La2OCl4 (P2_1/m, No. 11) by r2SCAN+U, at the ground state's structure → estimated energy of the trivalent cerium 5d state below the bottom of the conduction band 0.25 eV
Gd3Si6N11 (P4bm, No. 100) by r2SCAN+U, at the ground state's structure → estimated energy of the trivalent cerium 5d state below the bottom of the conduction band 0.48 eV
Ba2YAlO5 (P2_1/m, No. 11) by r2SCAN+U, at the ground state's structure → estimated energy of the trivalent cerium 5d state below the bottom of the conduction band -0.14 eV
CaScAlSiO6 (P2_1/c, No. 14) by r2SCAN+U, at the ground state's structure → estimated energy of the trivalent cerium 5d state below the bottom of the conduction band 0.96 eV
BaY2MgAl2Hf2O12 (I-42d, No. 122) by r2SCAN+U, at the ground state's structure → estimated energy of the trivalent cerium 5d state below the bottom of the conduction band 0.82 eV
Gd10Lu3Sc3O24 (P-1, No. 2) by r2SCAN+U, at the ground state's structure → estimated energy of the trivalent cerium 5d state below the bottom of the conduction band 0.22 eV
strontium lutetium oxide (SrLu2O4) (Pnma, No. 62), site: Sr by PBEsol, at the ground state's structure → estimated energy of the trivalent cerium 5d state below the bottom of the conduction band 0.82 eV
LaMgSiPS6 (R3, No. 146) by r2SCAN+U, at the ground state's structure → estimated energy of the trivalent cerium 5d state below the bottom of the conduction band 0.24 eV